Formula & Method & Result \\
\hline
P6_3mc AlN (10-10) on top of Pn-3m Cu2O (111) & r²SCAN+rVV10 with HSE06 band edges & barrier height for holes going from AlN to Cu2O -1.38 eV; barrier height for electrons going from Cu2O to AlN 2.31 eV \\
Fm-3m BaF2 (110) on top of Fm-3m CaSe (100) & r²SCAN+rVV10 with HSE06 band edges & barrier height for holes going from BaF2 to CaSe -5.76 eV; barrier height for electrons going from CaSe to BaF2 0.226 eV \\
P4/nmm BaHfN2 (001) on top of F-43m ZnSe (100) & r²SCAN+rVV10 with HSE06 band edges & barrier height for holes going from BaHfN2 to ZnSe 0.680 eV; barrier height for electrons going from ZnSe to BaHfN2 0.481 eV \\
Pm-3m CsAu(110) on P21/c As2Se3(010) & r²SCAN+rVV10 with HSE06 band edges & barrier height for holes going from CsAu to As2Se3 0.947 eV; barrier height for electrons going from As2Se3 to CsAu 0.0525 eV \\
C2/m BaBiO3 (111) on top of P2_1/c As2Se3 (010), coincidence cell 2 & r²SCAN+rVV10 with HSE06 band edges & barrier height for holes going from BaBiO3 to As2Se3 -0.121 eV; barrier height for electrons going from As2Se3 to BaBiO3 -1.50 eV \\
Fddd Sc2Te3(001) on Fm-3m Xe(100), fit 2 & r²SCAN+rVV10 with HSE06 band edges & barrier height for holes going from Sc2Te3 to Xe 3.60 eV; barrier height for electrons going from Xe to Sc2Te3 -3.04 eV \\
Cmcm TlI (001) on top of I4/mmm Ba2ZrS4 (001) & r²SCAN+rVV10 with HSE06 band edges & barrier height for holes going from TlI to Ba2ZrS4 0.384 eV; barrier height for electrons going from Ba2ZrS4 to TlI 1.27 eV \\
P-4m2 AlInAs2 (100) [zincblende (110)] on top of P6_3/mmc K3Bi (0001) & r²SCAN+rVV10 with HSE06 band edges & barrier height for holes going from AlInAs2 to K3Bi -1.24 eV; barrier height for electrons going from K3Bi to AlInAs2 -0.0112 eV \\